Calculated properties

HNMe2 adsorbed on hydroxylated α-Al2O3(0001), with 5.1 terminal OH and 5.1 bridging OH per nm², coverage 0.73 × 10¹⁴ cm⁻², molecular state
functional: ωB97M-V//r2SCAN+rVV10
remark: not checked against measurements; at best metastable, as a reacted form is lower in r2SCAN+rVV10; a bond of the surface opens
adsorption energy (negative if bound): -1.36 eV

β-gallium oxide [C2/m, #12], lithium atom occupying a gallium lattice site next to a vacancy on the oxygen sublattice (LiGa–VO), with the Ga site 6-coordinated by O (⟨d⟩ = 2.00 Å) and the O site 3-coordinated by Ga (⟨d⟩ = 1.87 Å), net spin moment 1 μ_B at q = -1, 0 μ_B at q = -2, q = -1 metastable
functional: DFT (r2SCAN)
remark: one charge is never the lowest (negative U); the host also self-traps holes; such values missed their lab check
emission width at 0 K (hole capture at charge -2): 0.46 eV

Pd in place of one Ni atom 4.2 Å below the Al/Ni-terminated NiAl(110) surface
functional: rev-vdW-DF2
height of Pd above the clean surface's top atoms: -4.13 Å
displacement of Pd from the lattice site: 0.03 Å
distance from Pd to the nearest Al: 2.55 Å
distance from Pd to the nearest Ni: 2.86 Å
Bader charge of Pd: -2.08 e
largest displacement of a host atom: 0.10 Å

amorphous In-Zn-O with In:Zn = 5:1, O atom (neighbours In at 2.06 Å (which has 5 O), In at 2.16 Å (5 O), In at 2.32 Å (6 O); 2.36 Å from the defect) at an O vacancy (charge +2; the missing O was bonded to 4 In; nearest metals In at 2.1 Å, In at 2.2 Å, In at 2.4 Å, In at 2.8 Å and In at 3.6 Å), spectral broadening 1 eV, measured ZnO peak used as the energy calibration standard
functional: r2SCAN with half a core hole
remark: not checked against measurements; a learned potential made the glass
peak cross-section of the O K-edge absorption (1st of 4 peaks): 0.92 Mb
peak cross-section of the O K-edge absorption (2nd of 4 peaks): 0.77 Mb
peak cross-section of the O K-edge absorption (3rd of 4 peaks): 0.54 Mb
peak cross-section of the O K-edge absorption (4th of 4 peaks): 0.46 Mb

reaction MoCp(CO)2(NO)(g) + 7/2 O3(g) → Mo(s) + 4 CO2(g) + 3 CO(g) + 1/2 N2(g) + 5/2 H2O(g)
functional: ωB97M(2) with measured sublimation enthalpies
remark: the same calculation in ωB97M-V missed its lab check
reaction enthalpy at 298 K: -29.48 eV

3C-SiC [F-43m], Sc on Si's site, in its lowest form at each charge
functional: DFT (r2SCAN)
remark: the spin is unsure; not checked against measurements
relaxation volume (charge +1, Fermi level at the valence band top): 9.3 Å³
relaxation volume (charge +1, Fermi level at the conduction band bottom): 8.9 Å³
slope of the formation energy with tensile biaxial strain in the (001) plane (charge +1, Fermi level at the valence band top, minimum over orientations): -189 meV/%
slope of the formation energy with tensile biaxial strain in the (001) plane (charge +1, Fermi level at the valence band top, maximum over orientations): -174 meV/%
slope of the formation energy with tensile strain under uniaxial stress along [110] (charge +1, Fermi level at the valence band top, minimum over orientations): -105 meV/%
slope of the formation energy with tensile strain under uniaxial stress along [110] (charge +1, Fermi level at the valence band top, maximum over orientations): -92 meV/%

atomic F adsorbed on Al-terminated γ-TiAl(110) precovered with 17.5 Al per nm², 1.37 nm² cell
functional: rev-vdW-DF2
remark: this method missed its lab check on clean surfaces
adsorption energy (negative if bound): -5.64 eV
change in adsorption energy from the clean surface (positive if weaker): -0.28 eV

hafnon (hafnium silicate), nitrogen atom occupying an oxygen lattice site next to a nitrogen atom occupying an oxygen lattice site (NO–NO), charge -1, spin 1/2, about C1 symmetry, nucleus: O with 1 Si at 1.63 Å and 2 Hf at 2.12 to 2.25 Å, 2.81 Å from the atom with the most spin
functional: DD-PBE0 on HSE06 geometries
remark: this charge is never the stable one; the sign means little, as η is near 1
quadrupole coupling eQVzz/h of ¹⁷O: -2.74 MHz

aqueous reaction ZrF3-OSi(OH)3 + H3PO4 (Zr–O cleavage, Zr silicate cluster model), 3 additional explicit water molecules, 1 M etchant, pathway in which the metal first binds the incoming group
functional: PBE0-D3(BJ)/SMD//B3LYP-D4
remark: this method missed its lab check; includes the metal's uptake of water; the metal may hold too few waters; forms with a further bridge, which can be much lower, were left out
Gibbs energy of the reactant complex relative to the separated reactants (25 °C): -57.8 kJ/mol
Gibbs energy of the first transition state relative to the separated reactants (Zr-O forms, 25 °C): -28.5 kJ/mol
Gibbs energy of the first intermediate relative to the separated reactants (with the bond whole and a new group other than water on the metal, 25 °C): -80.1 kJ/mol
Gibbs energy of the second transition state relative to the separated reactants (H transfer, 25 °C): -70.3 kJ/mol
Gibbs energy of the second intermediate relative to the separated reactants (with the bond whole and a new group other than water on the metal, 25 °C): -66.0 kJ/mol
Gibbs energy of the third transition state relative to the separated reactants (Zr-O breaks, 25 °C): -44.5 kJ/mol

Mo2C (dimolybdenum carbide) [Pbcn, #60], lanthanum diffusion via vacancies, replacing molybdenum, paired with a molybdenum vacancy, with a < c < b
functional: PBEsol on r2SCAN geometries
remark: not checked against measurements; activation energies built on it missed their lab check
migration barrier (along [20-1]): 4.92 eV
upper bound on the migration barrier (in all three dimensions): 5.07 eV
top of the highest hop in which the guest moves (above the lowest guest-vacancy pair): 3.97 eV

tetragonal perovskite barium titanate, beryllium atom occupying a titanium lattice site (BeTi)
functional: hybrid DFT (HSE06)
remark: the perfect host is probably unstable at 0 K; the host's gap is unsure
transition level above valence band (+2/+1): 0.73 eV
transition level below conduction band (+2/+1): 2.62 eV

amorphous Ga-Zn-O with Ga:Zn = 1:5, O atom (bonded to 2 Ga and 1 Zn; 3.10 Å from the defect) at interstitial H (charge +1; as a hydroxyl; nearest metals Ga at 2.5 Å, Zn at 2.6 Å, Zn at 2.9 Å, Zn at 2.9 Å and Zn at 3.0 Å)
functional: LAK on r2SCAN geometries
remark: such values missed their lab check; a learned potential made the glass
quadrupole coupling C_Q of ¹⁷O: 4.39 MHz

monoclinic zirconia, germanium atom occupying a zirconium lattice site next to a lanthanum atom occupying a zirconium lattice site (GeZr–LaZr), ground-state configuration in each charge state
functional: DFT (r2SCAN)
remark: not checked against measurements
relaxation volume (charge -1, Fermi level at the valence band top): 10.5 Å³
relaxation volume (charge -1, Fermi level at the conduction band bottom): 10.4 Å³
slope of the formation energy with tensile biaxial strain in the (001) plane (charge -1, Fermi level at the valence band top): -60 meV/%
slope of the formation energy with tensile strain under uniaxial stress along [100] (charge -1, Fermi level at the valence band top): -92 meV/%

CoSi [P213], free-standing 0.66 nm thick (100) film, 12 atomic layers, both faces Co/Si-terminated and cut 0.87 Å above the next Co/Si layer, with 5.2 Cl atoms/nm² adsorbed in an ordered layer on the top face
functional: DFT (r2SCAN)
remark: not checked against measurements; magnetic here, unlike the bulk, perhaps spuriously
adsorption energy per Cl atom (against ½ Cl2, negative if bound, without zero-point energy): -2.01 eV

•Al≡N3 dangling bond with an added H, near the interface of Si3N4 on polar-face Al0.25Ga0.75N, in Al0.25Ga0.75N, 0.7 Å from the metal-polar Al0.25Ga0.75N(0001)/Si3N4 interface (no. 1)
functional: hybrid DFT (HSE06)
remark: one site in one model; a lower structure may be missing; not checked against measurements
binding energy (positive if bound) relative to a free H atom (Fermi level at mid-gap of Al0.25Ga0.75N): 2.26 eV
binding energy (positive if bound) relative to a free H atom (Fermi level at the CBM of Al0.25Ga0.75N): 3.60 eV

1,3-C6H8 on PF3-precovered Ir(111) (2.9 nm⁻²), 1.03 nm² cell, chd: 1,3-cyclohexadiene
functional: optB88-vdW//rev-vdW-DF2
remark: the same calculation in rev-vdW-DF2 missed its lab check on clean surfaces
adsorption energy (negative if bound): -2.26 eV
change in adsorption energy from the clean surface (positive if weaker): 0.13 eV

isopropanol adsorbed on clean Pd(111), coverage 0.95 × 10¹⁴ cm⁻², molecular state
functional: rev-vdW-DF2
shortest bond from adsorbate O to surface Pd: 2.34 Å

β-Si3N4(0001) surface terminated with 6.0 NH2 and 6.0 NH per nm², band of the antisymmetric C-H stretch of CH3 bonded to O (4 modes per cell) at the reacting site after the step N-H* + SiPh(OMe)3 → N-SiPh(OMe)2* + MeOH, 1.5 nm² per periodic cell
functional: DFT (PBEsol)
remark: not checked against measurements; the product may have lower forms
infrared intensity (per cell, field normal to the surface): 10 km/mol

a single W adatom on Ag(111) under 3% of biaxial tension
functional: r2SCAN+rVV10
distance to the nearest Ag atom (at the easiest hop's saddle): 2.69 Å
height above the clean surface's outermost atom (at the easiest hop's saddle): 2.00 Å
Bader charge (at the easiest hop's saddle): 0.24 e
magnitude of its Hirshfeld spin moment (at the easiest hop's saddle): 4.28 μB

bixbyite indium oxide, nitrogen atom occupying an oxygen lattice site next to a zinc atom occupying an indium lattice site (NO–ZnIn), charge +2, spin 1, on the In site with 6 O at a mean 2.19 Å, about C1 symmetry, nucleus: N with 1 O at 1.26 Å and 1 Zn at 2.21 Å, part of the defect and with the most spin
functional: PBEsol on HSE06 geometries
isotropic ¹⁴N hyperfine coupling a: 12.4 MHz
axial ¹⁴N hyperfine coupling b (A∥ = a + 2b): -15.1 MHz
quadrupole coupling eQVzz/h of ¹⁴N: 1.95 MHz
net spin on the atom (in its Voronoi cell): 1.115 electrons

clean Rh(111), surface Rh atom (bonded to 9 Rh, and to I of the adsorbate; level with the adsorbate-free surface's top heavy atom; one of 7 alike) beside reacted TiI4 (split into I3Ti (on Rh) and I (on Rh)), adsorbed at an areal density of 1.01/nm²
functional: r2SCAN+rVV10
remark: other products may be lower
shortest bond length Rh-Rh: 2.64 Å
longest bond length Rh-Rh: 2.73 Å
bond length Rh-I (to the adsorbate): 2.67 Å

polar Pca2₁ phase of Hf0.5Zr0.5O2 with 3.12 cat.% Ca and 3.12 cat.% W, cell relaxed to zero stress, single Hf15Zr15CaWO64 SQS, lowest-energy polarization inversion path found with no imposed uniformity, 32 f.u.
functional: DFT (r2SCAN)
remark: not checked against measurements
switching barrier: 35.5 meV per formula unit

GaP (gallium phosphide), magnesium atom occupying a gallium lattice site next to a sulfur atom occupying a phosphorus lattice site (MgGa–SP), charge state 0
functional: DFT (r2SCAN)
Bader charge of Ga (mean over 3 atoms 3.0 Å from the defect's centre): 0.86 e
Bader charge of P (mean over 3 atoms 3.1 Å from the defect's centre): -1.05 e
Bader charge of P (mean over 5 atoms 4.0 Å from the defect's centre): -0.80 e
Bader charge of P (mean over 3 atoms 4.8 Å from the defect's centre): -0.80 e
Bader charge of Ga (mean over 2 atoms 5.0 Å from the defect's centre): 0.80 e

gas-phase protolysis WH2Cp2 + CH3SH → WH2(CH3S)Cp + CpH
functional: PW6B95-D3(BJ)//ωB97X-D3(BJ)
remark: the same calculation in ωB97M-V missed its lab check on transition metals' reaction enthalpies
reaction enthalpy at 298 K: 160.0 kJ/mol

cubic diamond (carbon), magnesium substitutional next to an oxygen substitutional (MgC–OC), charge -1, spin 1/2, about Cs symmetry, nucleus: O with 2 C at 1.42 Å and 1 Mg at 1.75 Å, part of the defect, 2.06 Å from the atom with the most spin
functional: hybrid DFT (HSE06)
principal ¹⁷O hyperfine value (smallest in size): -180 MHz
principal ¹⁷O hyperfine value (middle in size): -180 MHz
principal ¹⁷O hyperfine value (largest in size): -219 MHz
core-polarization part of the isotropic ¹⁷O hyperfine coupling: 7.10 MHz

GaF3(01-12) with a single extra GaF3 formula unit, reaction Ga* + 3 F* + 2 CH3OH(g) → GaF(OCH3)2(g) + 2 HF(g) at the added Ga atom (originally bonded to 6 F), 2.01 nm² slab cell
functional: RPBE//r2SCAN+rVV10
remark: r2SCAN+rVV10 missed its lab check on which materials etch
overall reaction energy per atom removed: 1.52 eV

the gas-phase silylation TaBr5 + Si2Cl6 → Ta(SiCl3)Br4 + SiBrCl3
functional: transition-state theory with Eckart tunneling on PBE0-D3(BJ)//ωB97X-D3(BJ)
remark: not checked against measurements
log10 of the rate constant in cm³ molecule⁻¹ s⁻¹ (100 °C, high-pressure limit): -40.2
log10 of the rate constant in cm³ molecule⁻¹ s⁻¹ (200 °C, high-pressure limit): -35.1
log10 of the rate constant in cm³ molecule⁻¹ s⁻¹ (300 °C, high-pressure limit): -31.8
log10 of the rate constant in cm³ molecule⁻¹ s⁻¹ (400 °C, high-pressure limit): -29.4

gas-phase conversion of PtF6 to PtClF5 via protonolysis by HCl with release of HF
functional: PBE0-D3(BJ)//ωB97X-D3(BJ)
remark: the same calculation in ωB97M-V missed its lab check on transition metals' reaction enthalpies; strong spin-orbit coupling is left out
reaction enthalpy at 298 K: -81.4 kJ/mol

ZrSSe (S-Zr-Se from the top) on HfSe2 in the AbC CbA stacking, stacking listed bottom to top, anions in uppercase, layers strained to a common in-plane lattice constant
functional: r2SCAN+rVV10
remark: not checked against measurements
energy relative to AbC AcB stacking: 68.42 meV per unit cell
interlayer spacing between the facing atomic planes: 3.724 Å
electrostatic potential step (vacuum above minus below): 49.4 mV

a 2-atom Rh cluster on θ-TaN(0001), with a full layer of NH in the places of the next N, lowest form found, unreacted with the surface
functional: RPBE
remark: the same calculation in r2SCAN+rVV10 missed its lab check; a much lower form counts as reacted only by a slightly stretched bond; the intact adatom is only metastable; rests on an intact structure that is metastable against reacting with the surface; an idealized termination
binding energy per atom against isolated adatoms (positive if bound): 0.74 eV
energy to detach one atom as an isolated adatom: 1.48 eV

PH3 adsorbed on bare tetragonal SrTiO3(001) with TiO2 termination, coverage 0.83 × 10¹⁴ cm⁻², molecular state
functional: RPBE-D3//r2SCAN+rVV10
remark: not checked against measurements; the real surface's reconstruction is left out
adsorption energy (negative if bound): -0.59 eV

gaseous Rh(CO)3, name: tricarbonylrhodium
functional: G0W0@ωB97X-D3(BJ)//ωB97X-D3(BJ)
remark: not checked against measurements
binding energy of occupied level 1 (counted from the highest, with levels of like energy grouped): 7.7 eV
binding energy of occupied level 2 (counted from the highest, with levels of like energy grouped): 8.2 eV
binding energy of occupied level 3 (counted from the highest, with levels of like energy grouped): 8.5 eV
binding energy of occupied level 4 (counted from the highest, with levels of like energy grouped): 9.1 eV
binding energy of occupied level 5 (counted from the highest, with levels of like energy grouped): 9.4 eV
binding energy of occupied level 6 (counted from the highest, with levels of like energy grouped): 9.6 eV